Computed values

Task: estimate the GGA-PBEsol result for hexagonal TiCoGe [P6̄2m] (under biaxial strain of +3.6% in the (0001) plane, other dimensions fixed).
Answer: electron spin polarization in an energy window around EF 13.54 %, max. atomic spin moment ms 0.429 Bohr magnetons, E_strained − E_unstrained 38.08 meV atom⁻¹ and average in-plane stress (tensile positive) 11.81 GPa

Q: What does HSE give for Ti2Cu3Ga [P4/mmm]?
A: The electron spin polarization in an energy window around EF is 21.21 % and the max. atomic spin moment ms is 0.733 Bohr magnetons.

Q: What does r²SCAN give for cubic Ti₃Cu [Fm3̄m]?
A: The electron spin polarization in an energy window around EF is -23.12 %.

Task: estimate the r²SCAN result for cubic Ni₇Ag [Fm3̄m] (in the unit cell of Pd₇Ag).
Answer: electron spin polarization in an energy window around EF -76.78 % and max. atomic spin moment ms 0.910 Bohr magnetons

Task: estimate the BEEF-vdW result for trigonal TiMo₂CN₂ [P3m1].
Answer: electron spin polarization in an energy window around EF -19.40 % and max. atomic spin moment ms 0.235 Bohr magnetons

Q: What does GGA-PBEsol give for cubic titanium(III) nitride (TiN) [Pm3̄m]?
A: The electron spin polarization in an energy window around EF is -12.54 %, the max. atomic spin moment ms is 0.134 Bohr magnetons, the ħω_p (directional average) is 4.032 eV and the direction-averaged ρλ is 9.987 10⁻¹⁶ Ω m².
When TiN (Fm-3m) is measured, the plasma energy is 7 eV.

Q: What does LDA give for MnNbAl [P63/mmc] (on the lattice of TiNbAl)?
A: The electron spin polarization in an energy window around EF is -16.13 % and the max. atomic spin moment ms is 2.596 Bohr magnetons.

Q: What does r²SCAN give for VZn3 [P63/mmc] (remark: doubtful)?
A: The electron spin polarization in an energy window around EF is 0.13 %.